Simulation summary

interstitial H in amorphous In-Ga-Zn oxide (In:Ga:Zn = 3:2:1), charge -1, with H bonded to Ga at 1.59 Å, In at 2.27 Å, and 2.34 Å from the nearest O by DFT-r2SCAN (remark: a learned potential made the glass; this method's wavenumbers just missed their lab check) -> highest-frequency H vibrational mode (harmonic) 1802 1/cm, Bader atomic charge of H -0.45 e